r2SCAN run on Sr3HfGe2O9 (P-3m1) finished: rate of change of the band gap with pressure = 71.1 meV/GPa, computed change in band gap per unit volumetric strain = -13.0 eV, computed hydrostatic deformation potential of the lowest direct gap (dE/d ln V) = -13.7 eV, bulk modulus of elasticity = 184 GPa